First-principles data

Q: What does rMS-RPBEl give for In5GaSb6 [C222] (+3% biaxial strain in the (010) plane)?
A: The energy relative to the unstrained cell is 11.02 meV/atom and the mean in-plane stress, positive in tension is 1.698 GPa.

Task: estimate the HSE result for Sc2NaInSe4 [P2/m].
Answer: theoretical band gap 0.62 eV

Task: estimate the r²SCAN result for Nb4V2Mo3 [P-3m1] (+2% biaxial strain in the (0001) plane) (remark: doubtful).
Answer: energy relative to the unstrained cell 9.206 meV/atom

Q: What does r²SCAN give for Sr2HfMoO6 [Fm-3m] (remark: doubtful: a missing or small moment may come from starting with too little spin, or none)?
A: The density of states within about 0.2 eV of the Fermi level is 0.448 states/eV per atom.

Q: What does rSCAN give for Ga2B2As3Sb [P3m1]?
A: The formation energy is 0.11 eV per atom.

Task: estimate the MACE-MPA-0 (machine-learned potential) result for Ag5Pd3 [P2/m].
Answer: bulk modulus 106 GPa

Task: estimate the r²SCAN result for Sn4B2TeSe [P-6m2].
Answer: density 7.025 g/cm³, mean distance to the nearest neighbour 2.637 Å, lattice constant a 3.749 Å, lattice constant c 13.65 Å and mean distance from the B site to its 6 nearest neighbours 2.502 Å

Task: estimate the GGA-PBEsol result for ordered Cd0.5Zn0.25Hg0.25Te [Pmm2].
Answer: electron effective mass 0.03 electron masses

Q: What does r²SCAN give for Sc4RhAu2Ga [R-3m]?
A: The theoretical band gap is 0.00 eV.

Task: estimate the OFR2 result for W [Cccm].
Answer: density of states within about 0.2 eV of the Fermi level 0.959 states/eV per atom

Task: estimate the mTASK result for SnTeSe4 [C2/m].
Answer: hole mass (harmonic mean over directions) 0.482 m_e

Task: estimate the PBEsol+SOC result for Na2CdMnCl6 [R3].
Answer: magnetic moment 0.50 μB per atom